[r2SCAN+U] rhombohedral As₄Mn₃Ni₃O₁₆ (101̄1) (space group R32): surface energy = 0.91 J/m2
[r2SCAN] Ta3Ru8Al5 (space group I4/mmm), (102) surface: surface energy = 2.73 J/m2
[r2SCAN+rVV10] cubic Ba₇O₂₄Ti₈ (100) (space group Pm3̄m): surface energy = 1.06 J/m2
[r2SCAN] CsSc2ThTe2 (space group Amm2), (001) surface, another cut: surface energy = 0.40 J/m2
[r2SCAN+rVV10] TiGeTe4 (space group Cmc21), (041) surface: surface energy = 0.27 J/m2
[r2SCAN] Cu2S3 (space group P3m1), (01-12) surface: surface energy = 0.35 J/m2
[r2SCAN] tetragonal AlFe₃ (102) (space group P4/mmm): surface energy = 2.25 J/m2
[r2SCAN] RhZr2Te6 (space group C2/m), (001) surface: surface energy = 0.04 J/m2
[r2SCAN] tetragonal Li₂MgO₂ (203) (space group P4₂/nmc): surface energy = 1.04 J/m2
[r2SCAN] MoTe (space group P63/m), (52-70) surface: surface energy = 0.01 J/m2
[r2SCAN] rhombohedral B₂HgO₆Zr (0001) (space group R3̄): surface energy = 0.61 J/m2
[r2SCAN] tetragonal BiInO₄ (100) (space group P4̄2₁m): surface energy = 1.28 J/m2